Simulation summary

[MS2] Ga2AlInAs3Sb (Cm) (remark: doubtful: it includes the strain energy of another functional's geometry): energy of mixing from Ga2Al2As3Sb and Ga2In2As3Sb in the Fmm2 structure = -1.054 meV/atom